First-principles data

Calculations on v_{Hf} in o-hafnium oxide in No. 29 (total magnetic moment 1 μB for q = -1 and 0 μB for q = -2) with DD-r²SCAN (remark: such barriers missed their lab check, and real ones can be far lower) yield a classical activation energy for electron capture at charge -1, from the CC diagram of 1.62 eV, an E_b (Marcus), electron capture, q = -1 of 1.43 eV and an activation barrier for capture of a hole at charge -2, Marcus model of 0.07 eV.